First-principles data

formula  system  method  remark  isotropic hyperfine parameter a(⁶⁹Ga) [MHz]  b(⁶⁹Ga) (axial hf term, A∥ = a + 2b) [MHz]
alpha-GaN  substitutional technetium impurity at the gallium site, charge +2, spin 1, about C3v symmetry, nucleus: Ga with 4 N at 1.93 to 2.03 Å, 3.26 Å from the atom with the most spin, mean of 3 alike  HSE06  the isotropic part lacks core polarization  19.5  3.00